Calculated properties

[r2SCAN+rVV10] PtLaSb [P63mc]: elastic shear modulus = 37.0 GPa, Young's modulus (Y) = 98.6 GPa, ν = 0.33, mass density = 10 g/cm³, bulk modulus of elasticity = 89.7 GPa, universal anisotropy index (5G_V/GR + KV/KR − 6) = 0.44
[r²SCAN] ZnNiGe [P4/nmm]: number of electrons in occupied 4p states per Ge atom = 3.4, DOS-weighted average of E − EF over occupied Ge 4p states = -3.67 eV
[r2SCAN+rVV10] Cd2Rb2Po2S [C2/m]: EFG tensor eigenvalue Vzz for Po = -32.6 ×10²¹ V/m², asymmetry parameter of the electric field gradient at Po = 0.30, EFG tensor eigenvalue Vzz for S = 13.3 ×10²¹ V/m², asymmetry parameter of the electric field gradient at S = 0.04, size of the S NMR quadrupolar coupling CQ = 22.3 MHz, S NQR frequency ν_NQR (highest line) = 11.2 MHz
[r²SCAN] Nb3Ti2Hf2 [R-3m]: number of electrons in occupied 5d states per Hf atom = 3.0, DOS-weighted average of E − EF over occupied Hf 5d states = -1.66 eV, number of electrons in occupied 3d states per Ti atom = 2.8, DOS-weighted average of E − EF over occupied Ti 3d states = -1.16 eV, number of electrons in occupied 4d states per Nb atom = 4.4, DOS-weighted average of E − EF over occupied Nb 4d states = -1.54 eV
[r2SCAN with spin–orbit coupling] C11H10CrO3 [P21/m]: energy separation of the spin-split valence bands = 0.00 meV, coefficient α of the SOC-induced valence-band spin splitting = 0.00 eV Å, conduction band spin-splitting energy = 0.00 meV, conduction-band spin-splitting coefficient α = 0.00 eV Å
[r²SCAN] LaY2Cu2Ga2 [R-3m]: reflectivity at 450 nm = 44 %, reflectivity at 550 nm = 51 %, reflectivity at 633 nm = 53 %, reflectivity at 650 nm = 53 %
[r²SCAN] aluminium oxide [C2/c]: shortest Al–O distance = 1.76 Å
[r2SCAN with spin–orbit coupling] BaCdSe2O6 [Pnma]: electronic band gap at the r2SCAN+SOC level = 3.71 eV
[r2SCAN+rVV10] C9H12O8Zn [P-1]: incompressibility = 23 GPa
[r²SCAN] SnAgYCa [F-43m]: L* = 73, a* = 4, b* = -8, CIELAB chroma C* = 9
[r2SCAN+rVV10 shifted to the HSE06 gap] Tl2Sc2UTe6 [C2/m]: computed absorption edge offset above Eg = 0.18 eV, energy at which direct absorption first reaches 10 per micrometre = 2.03 eV, direct absorption coefficient at 589 nm = 10 per μm, ideal solar cell efficiency for a 0.5 μm thick absorber with direct absorption only = 27.8 %
[r2SCAN+rVV10] UH2I2Cl2 [C2/m]: effective density of states in the valence band at room temperature = 2.3e+20 cm⁻³, energy separation to the next valence band of the same spin = 0.12 eV, absolute energy difference between the majority- and minority-spin VBMs = 1.16 eV
[r²SCAN] MgBiSr2O6 [P21/c]: heat of formation = -2.17 eV per atom
[r2SCAN+rVV10] C11H8CdClN3S [P-1]: mean Cd Bader volume = 15.9 Å3, mean C Bader volume = 10.3 Å3, mean N Bader volume = 16.1 Å3, mean H Bader volume = 6.2 Å3, mean S Bader volume = 28.8 Å3, mean Cl Bader volume = 31.3 Å3
[HSE06] Ba4ZnIr2O10 [Cmc21]: computed smallest direct band-gap energy Eg,dir = 1.09 eV
[r2SCAN with spin–orbit coupling] Na2CO3 [P63/mmc]: energy separation of the spin-split valence bands = 0.00 meV, coefficient α of the SOC-induced valence-band spin splitting = 0.00 eV Å, conduction band spin-splitting energy = 0.00 meV, conduction-band spin-splitting coefficient α = 0.00 eV Å
[r2SCAN+rVV10] Pb3O2Br2 [Pnma]: computed bandgap energy = 2.61 eV
[r2SCAN+U shifted to the HSE06 gap] Ti2Cr2O7 [C2/m]: refractive index at 589 nm at 36° to the c axis = 2.09, b-axis refractive index at 589 nm = 2.15, n(589 nm) at 27° from the a axis = 2.22
[r2SCAN+U shifted to the HSE06 gap] V2MnCaBa2F14 [C2/c]: n(0) = 1.54, high-frequency relative permittivity = 2.36, index of refraction at 589 nm = 1.55, long-wavelength birefringence = 0.016, 589 nm birefringence = 0.017, V-number = 69
[HSE06] NpLa3K4S8 [R-3m]: computed bandgap energy = 2.04 eV
[r²SCAN] Ag3PdY4 [P4/mmm]: elastic stiffness C11 = 114 GPa, elastic stiffness C12 = 58.5 GPa, elastic stiffness C13 = 61.1 GPa, elastic stiffness C33 = 109 GPa, elastic stiffness C44 = 31.1 GPa, elastic stiffness C66 = 32.6 GPa
[r²SCAN] Ga2Ag3Mg [Cmmm]: elastic stiffness C44 = 19.4 GPa, elastic stiffness C55 = 21.4 GPa, elastic stiffness C66 = 42.4 GPa
[r²SCAN] TiLu2O5 [Cmcm]: band-gap shift per unit pressure = 4.2 meV/GPa, computed change in band gap per unit volumetric strain = -0.66 eV, computed derivative of the smallest direct gap with respect to ln V = -1.52 eV, bulk modulus of elasticity = 160 GPa
[r²SCAN] Ir2Mg2Ba [I4/mmm]: mean Ba Bader volume = 25.0 Å3, mean Mg Bader volume = 6.7 Å3, mean Ir Bader volume = 36.2 Å3